Simulation summary

formula  symmetry  case  functional  remark  result
aqueous-phase silicon–nitrogen bond hydrolysis assisted by H₃PO₄ in silicon nitride modeled as the SiF₃-NH₂ cluster  -  extra explicit waters: 3, etchant: 1 M, mechanism: associative  LC-ωPBE-D3(BJ)/SMD//B3LYP-D4  this method missed its lab check; no saddle was found, so a constrained structure stands in for it  Gibbs free energy of the first transition state (Si-O bond formation) relative to the separated reactants at 25 °C 36.5 kJ/mol
CH₃C(CH₂)CH₃(ads) → CH₃C(CH₂)CH₂(ads) + H(ads) on the Mo(110) surface  -  -  rev-vdW-DF2  not checked against measurements  reaction energy with each species adsorbed separately -0.90 eV
bare monoclinic WO3(001)  -  ordered monolayer of the carboxylic acid C3H6O2 (R-COOH → RCOO* + H*, R = ethyl, H* on a surface anion), 3.69 molecules per nm², 2 per cell  r2SCAN+rVV10 on rev-vdW-DF2 geometries  not checked against measurements; protons moved, so the layer isn't quite the equation's product  ΔE_rxn per molecule (vs uncoated surface + gas, negative if favourable) -1.50 eV
low-density a-InGaZnO₄ (5.53 g/cm³) with interstitial O  -  site hosting a peroxide anion at net defect charge 0, cation–O distances 1.87 Å (Ga) and 1.95 Å (Zn) for one atom, 1.96 and 2.19 Å (both Zn) for the other  HSE06  a learned potential made the glass; not checked against measurements, and a related check on crystals missed; the RPA puts such levels lower in energy; one site in one model; includes a lasting rearrangement of the glass  trap depth E_c − E_t (2-/0) 1.05 eV
gas-phase EI fragmentation pathway GeCl₃(OCH₂CF₃) + e⁻ → GeCl₂(OCH₂CF₃) + Cl⁺ + 2e⁻  -  -  B2GP-PLYP-D3(BJ)//ωB97X-D3(BJ)  not checked against measurements  thermochemical threshold at 0 K 16.68 eV
gas-phase reaction GaMe2(OiPr) + H2O → GaMe2(OH) + iPrOH  -  -  CCSD(T)//PBE0-D3(BJ)  not checked against measurements; the saddle lies below the separated products; the reactants first form a complex; the barrier from the reactants' complex may be much higher  one-step activation enthalpy at 298 K relative to the separated reactants -36.3 kJ/mol
Cu(111) clean surface  -  reaction Et* → CH2=CH2* + H* (ligand's decomposition on a metal; following C2H6 → Et* + H), periodic surface cell, 0.88 nm²  transition-state theory on RPBE//r2SCAN+rVV10  -  common logarithm of the reaction rate constant over the barrier (s⁻¹) at T = 100 °C 2.6; common logarithm of the reaction rate constant over the barrier (s⁻¹) at T = 200 °C 4.8; common logarithm of the reaction rate constant over the barrier (s⁻¹) at T = 300 °C 6.2; common logarithm of the reaction rate constant over the barrier (s⁻¹) at T = 400 °C 7.2
Σ5 (740)/(810)[001] asymmetric tilt grain boundary in diamond-cubic Si  -  -  PBEsol  from thin grains and few k-points, so it can be tenths of an eV off  highest occupied level relative to the bulk VBM -0.12 eV; E_LUL − E_CBM,bulk 0.17 eV
CH₃CH₂CHC(ads) on Ru(0001)  -  -  optB88-vdW//rev-vdW-DF2  the same calculation in rev-vdW-DF2 missed its lab check  ΔE_f [CH₄(g)/H₂(g) reference] 2.29 eV
Pt(111)/w-Al₀.₆₇Sc₀.₃₃N(0001)/Pt(111) capacitor in short circuit  -  8 cation planes thick, ordered alloy with zigzag chains of the rarer cation, fcc Pt strained to fit the film, abrupt single-domain model, with 1/3 N removed and 1/3 O added for each outermost cation at its top interface, at the top electrode  PBEsol on r2SCAN+rVV10 geometries  the same calculation in r2SCAN+rVV10 missed its lab check; includes any change in the interface's bonding  n-type Schottky barrier for P away from the electrode relative to P toward it 0.50 eV
Pt(CH3)(cod) adsorbed on Si-terminated PtSi(011) (axes b < a < c)  -  cod: 1,5-cyclooctadiene  rev-vdW-DF2  -  total net Bader charge summed over the adsorbate atoms -0.68 e; ΔΦ_ads at an area of 1.58 nm² per adsorbate -0.96 eV; highest-frequency harmonic mode of the adsorbate 3051 cm^-1
SiF adlayer on the Ni-terminated δ-Ni₂Si(100) surface (lattice parameters b < a < c)  -  cell cross-section 1.05 nm^2  r2SCAN+rVV10//rev-vdW-DF2  not checked against measurements  adlayer energy of formation normalized per adsorbate, 1.0 adsorbates per nm², reference gases HF, SiH₄ and H₂ -1.96 eV; adlayer energy of formation normalized per adsorbate, 3.8 adsorbates per nm², reference gases HF, SiH₄ and H₂ -2.28 eV; adlayer energy of formation normalized per adsorbate, 5.7 adsorbates per nm², reference gases HF, SiH₄ and H₂ -2.25 eV; adlayer energy of formation normalized per adsorbate, 7.6 adsorbates per nm², reference gases HF, SiH₄ and H₂ -2.29 eV; adlayer energy of formation normalized per adsorbate, 9.6 adsorbates per nm², reference gases HF, SiH₄ and H₂ -2.14 eV; adlayer energy of formation normalized per adsorbate, 11.5 adsorbates per nm², reference gases HF, SiH₄ and H₂ -1.95 eV
the gas-phase dissociative electron attachment e⁻ + WF5(NCO) → WF5 + NCO⁻  -  -  B2GP-PLYP-D3(BJ)//ωB97X-D3(BJ)  not checked against measurements  thermochemical threshold at 0 K 0.36 eV
the gas-phase dissociation SnF4(CO)⁻ (in loosely held pieces) → SnF3(CO) + F⁻  -  -  ωB97M-V//ωB97X-D3(BJ)  not checked against measurements  energy of dissociation at 0 K 3.65 eV
Cl transfer to the surface (MoOCl₄* → MoOCl₃* + Cl*) on the Si-terminated (112) slab of tetragonal MoSi₂ with a preadsorbed Mo layer of 19.4 atoms nm⁻²  -  cell cross-section 1.24 nm^2  harmonic transition-state theory on RPBE//rev-vdW-DF2  the surface itself rearranges; the layer rearranges into a lower form than its reference; an adsorbed state may be short-lived; it may split as it lands; the saddle has no imaginary mode on a rigid slab; an earlier saddle may be higher; may be too fast, as any rise to the separated fragments isn't counted  200 °C forward rate constant, log10(k/s⁻¹) 13.0; 300 °C forward rate constant, log10(k/s⁻¹) 13.1; 400 °C forward rate constant, log10(k/s⁻¹) 13.1
In4AsP3  P-43m  interstitial Ti, an ordered alloy  r2SCAN+rVV10 with HSE06 band edges  a lower state may be missing; a charge may not be stable  E_ZPL (electron capture, initial charge +3) 0.67 eV; E_rel (e⁻ capture at q = +3) 0.16 eV; mean phonon energy E_ph for capture of an electron by the +3 charge state 24 meV; S (Huang–Rhys, lower bound) for e⁻ capture at q = +3 6.4; classical barrier for nonradiative electron capture in the +3 charge state 0.42 eV; PL FWHM (300 K, electron capture, initial charge +3) 0.22 eV
N on the O sublattice at the 180° domain boundary on (010) in polar orthorhombic Hf₀.₅Zr₀.₅O₂ (Pca2_1, No. 29)  -  with the tetragonal pattern kept and the polar layers in register, cations ordered in planes that alternate along c, at -2% biaxial strain across the polar axis, charge -1, defect at (0.25, 0.75, 0.25) of the non-polar parent's cell, 3-fold O site, one defect per 53 Å² of wall  HSE06 on r2SCAN+rVV10 geometries  not checked against measurements; the periodic cell distorts the wall's potential step; uncorrected for its images' field, which can attract the wall  abs(ΔE) between the two domains 0.066 eV
wurtzite AlN with Ca on 4.17% of the cation sites and Sn on 4.17% of the cation sites  -  stress-free, one quasi-random Al44Ca2Sn2N48 cell  r2SCAN  not checked against measurements  a 3.151 Å; c lattice parameter 5.037 Å
a rearranged form of amorphous HfO2 with F, after adsorbing 3.3 HF per nm²  -  1.20 nm² cell  HSE06//r2SCAN+rVV10  a rebuilt layer, which a real surface needn't reach; one patch of a glass that a learned potential made  shift of the vacuum level from the unmodified surface, relative to the potential deep in the slab -0.43 eV
wurtzite CdS  P63mc  Zr on Cd's site  r2SCAN+rVV10  the spin is unsure  unpaired electron number in the q = +2 state 0.0; unpaired electron number in the q = +1 state 1
the reaction CH3CH2CH2CH2* → CH3CH2CH2CH* + H* on Al-terminated Al3Ti(110)  -  -  r2SCAN+rVV10//rev-vdW-DF2  not checked against measurements  reaction energy with each species adsorbed separately 0.21 eV
O-site vacancy in amorphous quaternary In–Ga–Zn–O, In:Ga:Zn = 2:3:1  -  site-averaged  DD-PBE0 + transition-state theory with r2SCAN prefactors  a learned potential made the glass; not checked against measurements  log10 rate constant (s⁻¹) at 100 °C for the lowest-barrier vacancy migration step, q = +2 4.1; log10 rate constant (s⁻¹) at 250 °C for the lowest-barrier vacancy migration step, q = +2 6.6; log10 rate constant (s⁻¹) at 400 °C for the lowest-barrier vacancy migration step, q = +2 8.0
an extra Co atom in porous organosilicate glass (SiCOH) with two methyl groups to three Si  -  charge 0, mean over cells' lowest sites  r2SCAN  this method missed its lab check; the glass is a bond-switching model  distance between Co and the closest atom 1.54 Å
amorphous SiO₂ with 4.1×10¹⁴ OH/cm²  -  tricarbonyl(cycloheptatriene)molybdenum adsorbed on a full inhibitor layer of bis(dimethylamino)dimethylsilane (bound by SiMe2(NMe2)2 + H* → SiC4H12N* + C2H7N; 2.1 per nm²), simulation cell cross-section 1.45 nm²  transition-state theory on ωB97M-V//r2SCAN+rVV10  not checked against measurements; one patch of a glass that a learned potential made; the slab has a lower form; with estimated vibrations  activation energy of non-dissociative desorption at 250 °C (Arrhenius) 0.81 eV; base-10 logarithm of the rate constant for desorption of the intact molecule in s⁻¹ at 150 °C 8.3; base-10 logarithm of the rate constant for desorption of the intact molecule in s⁻¹ at 250 °C 10.2; base-10 logarithm of the rate constant for desorption of the intact molecule in s⁻¹ at 350 °C 11.4